Calculated properties

PBEsol+DMFT run on Ag2CuPO4 in P1, neutral Ag vacancy (5-fold site), 32-atom cell finished: max. long-lived d moment (PM state) = 0.001 μB, highest instantaneous on-site magnetic moment of the d electrons = 0.199 μB
PBEsol+DMFT run on rhombohedral NiLaO₃, vanadium on the La site, substitution level 1/8 finished: max. long-lived d moment (PM state) = 0.929 μB, highest instantaneous on-site magnetic moment of the d electrons = 1.486 μB
PBEsol+DMFT run on CrCu8 in I4/mmm finished: max. long-lived d moment (PM state) = 4.084 μB, highest instantaneous on-site magnetic moment of the d electrons = 4.202 μB
PBEsol+DMFT run on RhCo2Pt, (100) film, about 7 Å thick, with Al for the outermost Co finished: max. long-lived d moment (PM state) = 1.100 μB, highest instantaneous on-site magnetic moment of the d electrons = 1.712 μB, ratio of the quasiparticle effective mass to the band mass = 2.172
PBEsol+DMFT run on TiCrN in P4/nmm finished: max. long-lived d moment (PM state) = 0.207 μB, highest instantaneous on-site magnetic moment of the d electrons = 1.940 μB, ratio of the quasiparticle effective mass to the band mass = 1.279
PBEsol+DMFT run on Mn6Ga5Al in Cmmm, (010) surface, 11.4 Å film finished: max. long-lived d moment (PM state) = 3.472 μB, highest instantaneous on-site magnetic moment of the d electrons = 3.625 μB
PBEsol+DMFT run on MgNi2Te3 in P6322 finished: max. long-lived d moment (PM state) = 0.199 μB, highest instantaneous on-site magnetic moment of the d electrons = 0.995 μB, ratio of the quasiparticle effective mass to the band mass = 1.514
PBEsol+DMFT run on Hf4MoPd in P4/mmm finished: max. long-lived d moment (PM state) = 0.244 μB, highest instantaneous on-site magnetic moment of the d electrons = 1.761 μB, ratio of the quasiparticle effective mass to the band mass = 1.056
PBEsol+DMFT run on IrCo7 in Fm-3m finished: max. long-lived d moment (PM state) = 0.974 μB, highest instantaneous on-site magnetic moment of the d electrons = 1.682 μB
PBEsol+DMFT run on NiMn₃Ba₄As₄N₂ in P1 finished: max. long-lived d moment (PM state) = 3.630 μB, highest instantaneous on-site magnetic moment of the d electrons = 3.794 μB
PBEsol+DMFT run on YRh₄NiGa₂ intermetallic in P4/mmm, neutral Y_Ga defect (8-fold site), simulation box of 32 atoms finished: max. long-lived d moment (PM state) = 0.618 μB, highest instantaneous on-site magnetic moment of the d electrons = 1.186 μB
PBEsol+DMFT run on FeSi2 in Cmce, Ta substituting for Fe (site 2 of 2), 1 in 16 finished: max. long-lived d moment (PM state) = 0.240 μB, highest instantaneous on-site magnetic moment of the d electrons = 1.600 μB